First-principles data

At the r²SCAN level, Ar at the Σ13 (431)[-111] STGB in bcc Mo (one solute atom per 1.01 nm²) (remark: only its sign was checked against measurements) shows a free-surface minus interface segregation energy per solute atom (Rice-Wang, negative = embrittling), with the most stable site on either fracture surface of -6.66 eV and an areal change in separation energy caused by the solute, for the most favorable site on either fracture surface of -1.05 J m-2.
According to r²SCAN, antimony at the coincidence-lattice interface between the (001) faces of Mo and TiN (one solute atom per 0.79 nm², matched at 8:9 surface cells, rotated by 45°, TiN strained by -0.7% and -0.7%) (remark: this method missed its lab check; an idealized interface, with no sites tried inside the TiN) has a change in ideal work of separation per segregant atom, Rice-Wang thermodynamic model, segregant on the TiN fracture surface (negative if embrittling) of 1.02 eV and a ΔW_sep (solute on the TiN fracture surface) of 0.21 J m-2.
According to r²SCAN, Ni at the Σ5 (001) twist grain boundary in fcc Cu (one solute atom per 0.64 nm²) (remark: only its sign was checked against measurements) has a free-surface minus interface segregation energy per solute atom (Rice-Wang, negative = embrittling), with the most stable site on either fracture surface of -0.03 eV and an areal change in separation energy caused by the solute, for the most favorable site on either fracture surface of -0.01 J m-2.
According to r²SCAN, NiSi (MnP-type), (111) twin boundary, Cu on Si site (one solute atom per 1.14 nm²) (remark: not checked against measurements; the cut leaves faces that lie above the crystal's plain ones) has a free-surface minus interface segregation energy per solute atom (Rice-Wang, negative = embrittling), with the most stable site on either fracture surface of -0.63 eV, an areal change in separation energy caused by the solute, for the most favorable site on either fracture surface of -0.09 J m-2 and an E(solute at its most stable site on either fracture surface) − E(solute substituted in bulk NiSi) of -0.55 eV.
According to PBEsol, Pd located at the Σ7 (0001) twist grain boundary of hcp Ru (one solute atom per 1.33 nm²) (remark: only its sign in r2SCAN was checked against measurements) has a free-surface minus interface segregation energy per solute atom (Rice-Wang, negative = embrittling), with the most stable site on either fracture surface of -0.41 eV.